Simulation summary

ordered BaS<sub>0.25</sub>Se<sub>0.75</sub> [R-3m, No. 166] was studied in SevenNet-l3i5 (machine-learned potential) (remark: without LO-TO splitting), where its highest optical phonon frequency at Γ equals 173 cm⁻¹.
Within r²SCAN, L12 Pd<sub>3</sub>V (remark: without LO-TO splitting) is found to have a highest optical phonon frequency at Γ of 216 cm⁻¹.
AuCuF6 [R-3] was studied in SG4 (remark: without LO-TO splitting), where its highest optical phonon frequency at Γ equals 549 cm⁻¹.
BiHgNaBr<sub>3</sub>Cl<sub>3</sub> [P1, No. 1] was studied in MACE-MPA-0 (machine-learned potential) (remark: without LO-TO splitting), where its highest optical phonon frequency at Γ equals 241 cm⁻¹.
Within r²SCAN, AgCo<sub>3</sub>NbTa [R3m, No. 160] (remark: without LO-TO splitting) is found to have a highest optical phonon frequency at Γ of 377 cm⁻¹.
Within LDA, Ti<sub>4</sub>N [Cmmm, No. 65] (remark: without LO-TO splitting) is found to have a highest optical phonon frequency at Γ of 627 cm⁻¹.
Within LDA, HfTiAl2 [P4/mmm] (remark: without LO-TO splitting) is found to have a highest optical phonon frequency at Γ of 315 cm⁻¹.
Within GGA-PBEsol, HgLaMg<sub>2</sub>P<sub>3</sub> [P6<sub>3</sub>/mmc, No. 194] (+2.4% uniaxial strain along [11-20]) (remark: doubtful: differences from other cells or methods may come from unequal k-meshes, smearings or other settings; without LO-TO splitting) is found to have a highest optical phonon frequency at Γ of 392 cm⁻¹.
Within GGA-PBEsol, Nb<sub>3</sub>Ta<sub>2</sub>HfC<sub>6</sub> [P4mm, No. 99] (remark: without LO-TO splitting) is found to have a highest optical phonon frequency at Γ of 651 cm⁻¹.
ScYO<sub>4</sub> [Cm, No. 8] (+1% biaxial strain in the (010) plane) was studied in GGA-PBEsol (remark: without LO-TO splitting), where its highest optical phonon frequency at Γ equals 904 cm⁻¹.
Within MACE-MPA-0+D3(BJ) (machine-learned potential), VF5 [Cc] (at 2 GPa) (remark: without LO-TO splitting) is found to have a highest optical phonon frequency at Γ of 790 cm⁻¹.
Within GGA-PBEsol, SnIn<sub>5</sub>Ni<sub>6</sub> [R32, No. 155] (+2.25% shear strain between [0001] and [1-100]) (remark: without LO-TO splitting) is found to have a highest optical phonon frequency at Γ of 235 cm⁻¹.
Within r2SCAN+rVV10, CrW<sub>2</sub>Se<sub>4</sub>Te<sub>2</sub> [P3m1, No. 156] (-3.6% uniaxial strain along [0001]) (remark: not the ground state; doubtful; without LO-TO splitting) is found to have a highest optical phonon frequency at Γ of 351 cm⁻¹.
Al<sub>2</sub>NiPt [Cm, No. 8] was studied in GGA-PBEsol (remark: without LO-TO splitting), where its highest optical phonon frequency at Γ equals 379 cm⁻¹.
Within HSE, PbSi<sub>3</sub>CGe<sub>3</sub> [Amm2, No. 38] (remark: without LO-TO splitting) is found to have a highest optical phonon frequency at Γ of 639 cm⁻¹.
ordered Ba<sub>0.5</sub>Ca<sub>0.5</sub>InAlTe<sub>4</sub> [P422, No. 89] (-3% biaxial strain in the (001) plane, other dimensions held) was studied in GGA-PBEsol (remark: without LO-TO splitting), where its highest optical phonon frequency at Γ equals 317 cm⁻¹.